DFT results

r²SCAN run on WTa4C4 (space group Pnma, No. 62) finished: shear modulus = 190 GPa, elastic modulus (E) = 476 GPa
r²SCAN run on V2O5 (space group P-3m1, No. 164) finished: shear modulus = 15 GPa, elastic modulus (E) = 40 GPa
r²SCAN run on Cr2NiTe3 (space group R-3c, No. 167) finished: shear modulus = 25 GPa, elastic modulus (E) = 67 GPa
PBEsol run on BeGa2SiN4 (space group I-4) finished: shear modulus = 135 GPa, elastic modulus (E) = 333 GPa
r²SCAN run on LiNi16Si24Te8 (space group R-3m) finished: shear modulus = 27 GPa, elastic modulus (E) = 68 GPa
r²SCAN run on NiPtSi2 (space group P21/m) finished: shear modulus = 86 GPa, elastic modulus (E) = 225 GPa
r²SCAN run on TcNb15C16 (space group I4mm, No. 107) finished: shear modulus = 172 GPa, elastic modulus (E) = 430 GPa
r2SCAN+rVV10 run on In2V3Cl8 (space group R-3m) finished: shear modulus = 8 GPa, elastic modulus (E) = 21 GPa
PBEsol run on Ti2MgO4 (space group Cmcm, No. 63) finished: shear modulus = 101 GPa, elastic modulus (E) = 260 GPa
r2SCAN+rVV10 run on Na12C5N10 (space group C2/m, No. 12) finished: shear modulus = 19 GPa, elastic modulus (E) = 49 GPa
r2SCAN+rVV10 run on C17H23 (space group P-3) finished: shear modulus = 29 GPa, elastic modulus (E) = 68 GPa
r2SCAN+rVV10 run on SrSiO3 (space group Cmcm) finished: shear modulus = 46 GPa, elastic modulus (E) = 116 GPa